Computed values

An In atom (bonded to 5 O; 3.92 Å from the defect) at an O vacancy (charge +2; the missing O was bonded to 2 In and 2 Zn; nearest metals In at 2.2 Å, In at 2.4 Å, Zn at 2.7 Å, Zn at 2.9 Å and Zn at 3.1 Å) in non-crystalline InGaZnO₄ formed by cooling at 270 kelvin per picosecond was studied in r²SCAN (remark: not checked against measurements; a learned potential made the glass; without the cell's charged background, about 0.2 eV higher per unit of positive charge; with the core hole its sign may differ), where its initial-state In 1s binding-energy shift (relative to its element's mean in the defect-free film) equals 0.03 eV and its initial-state In 1s binding-energy shift (relative to the same atom without the defect) equals -0.24 eV.
Within transition-state theory on rev-vdW-DF2//r²SCAN+rVV10, the reaction Si2Cl6(g) → Si2Cl5* + Cl* (dissociative adsorption; the two halves go to the two atoms of one dimer) at whichever two nearby dimer atoms give the lowest path (bare Si and bare Si) on adsorbate-free Si(001)-(2×1) (surface cell area 2.36 nm²) (remark: r2SCAN+rVV10 missed its lab check on barriers; a lower path may exist) is found to have a log10 of the rate constant of crossing the barrier in s⁻¹ (from the adsorbed state, 800 °C) of 10.4 and a log10 of the rate constant of crossing the barrier in s⁻¹ (from the adsorbed state, 1000 °C) of 10.7.
the Si + Kr system (two neutral atoms in free space) (lowest of the calculated electronic states) was studied in scalar-relativistic r²SCAN, where its highest occupied orbital energy (1.1 Å apart) equals -3.16 eV, its highest occupied orbital energy (1.2 Å apart) equals -3.20 eV, its highest occupied orbital energy (1.3 Å apart) equals -3.29 eV, its highest occupied orbital energy (1.4 Å apart) equals -3.42 eV, its highest occupied orbital energy (1.5 Å apart) equals -3.54 eV and its highest occupied orbital energy (1.6 Å apart) equals -3.66 eV.
Within r²SCAN+rVV10, Ru(0001), with a quarter layer of O in hcp hollows (2×2), after adsorbing 11.9 F per nm² (1.01 nm² cell) (remark: a rebuilt layer, which a real surface needn't reach) is found to have a mean Bader charge before the modification (surface Ru bonded to 1 F of the added atoms) of 0.19 e, a mean Bader charge after the modification (surface Ru bonded to 1 F of the added atoms) of 0.48 e, a mean length of the intact back bonds to O, Ru before the modification (surface Ru bonded to 1 F of the added atoms) of 2.619 Å and a mean length of the intact back bonds to O, Ru after the modification (surface Ru bonded to 1 F of the added atoms) of 2.613 Å.
gaseous SiMe2(nPr) (name: dimethyl(propyl)silicon) was studied in B2GP-PLYP-D3(BJ)//ωB97X-D3(BJ), where its adiabatic electron affinity equals 0.87 eV.
Within B2GP-PLYP-D3(BJ)//ωB97X-D3(BJ), gaseous IrOCl⁺ (doublet, cation of: chlorooxoiridium) (remark: spin-contaminated) is found to have an electronic energy of the quartet relative to the doublet of 0.55 eV.
Within transition-state theory on HSE06-D3(BJ)//r²SCAN+rVV10, the reaction (O)2AlMe* + H2O → (O)2Al(OH)* + CH4 (co-reactant's ligand exchange; following O-H* + AlMe3 → O-AlMe2* + CH4 and then O-H* + O-AlMe2* → (O)2AlMe* + CH4; the grafted Al is bonded to one Al, two O and one OH of the surface) on hydroxylated α-Al₂O₃(0001) surface (15.3 bridging OH nm⁻²) (surface cell area 1.37 nm²) (remark: r2SCAN+rVV10 missed its lab check on barriers; a higher saddle may lie on the way) is found to have a log10 of the rate constant of crossing the barrier in s⁻¹ (from the adsorbed state, 300 °C) of 1.6 and a log10 of the rate constant of crossing the barrier in s⁻¹ (from the adsorbed state, 400 °C) of 3.1.
the gas-phase reaction MoOF4 + Si(OCH3)(OSiH3)3 → MoO(OSi(OSiH3)3)F3 + CH3F (second reactant: a molecular model of a methoxy group; surface modeled: silica) was studied in ωB97M-V//ωB97X-D3(BJ), where its Eckart tunneling factor at the highest transition state (100 °C) equals 1.3, its Eckart tunneling factor at the highest transition state (200 °C) equals 1.2, its Eckart tunneling factor at the highest transition state (300 °C) equals 1.1 and its Eckart tunneling factor at the highest transition state (400 °C) equals 1.1.
Within a collision-limit estimate on CCSD(T)//PBE0-D3(BJ), the gas-phase reaction GeH2(NHMe2) → GeH2 + HNMe2 (remark: not checked against measurements) is found to have a log10 of an upper bound on the high-pressure rate constant in s⁻¹ (200 °C) of 4.6, a log10 of an upper bound on the high-pressure rate constant in s⁻¹ (300 °C) of 6.9 and a log10 of an upper bound on the high-pressure rate constant in s⁻¹ (400 °C) of 8.4.
C₂H₄(ads) on Si-terminated WSi₂(112), tetragonal phase was studied in r²SCAN+rVV10//rev-vdW-DF2 (remark: the same calculation in rev-vdW-DF2 missed its lab check on binding energies), where its harmonic free energy of adsorption at 10 Pa (200 °C) equals -0.33 eV, its harmonic free energy of adsorption at 10 Pa (300 °C) equals -0.07 eV and its harmonic free energy of adsorption at 10 Pa (400 °C) equals 0.18 eV.
zincblende AlN with 18.8% Zr and 6.25% charge-compensating vacancies on the cation sublattice (unstressed, disorder represented by a single Al₃₆Zr₉N₄₈ quasirandom cell) was studied in HSE06 on r²SCAN+rVV10 geometries (remark: not checked against measurements), where its energy relative to the wurtzite phase equals 115.4 meV per formula unit.
Within r²SCAN, Ce-alloyed polar Pca2₁ HfO₂ with Ce on 25% of cation sites (unstressed, disorder represented by a single Hf₂₄Ce₈O₆₄ quasirandom cell) is found to have a mean static permittivity (at fixed strain) of 27.6, a static permittivity along the long axis a (at fixed strain) of 23.5, a static permittivity along b (at fixed strain) of 28.3 and a static permittivity along the polar axis c (at fixed strain) of 31.1.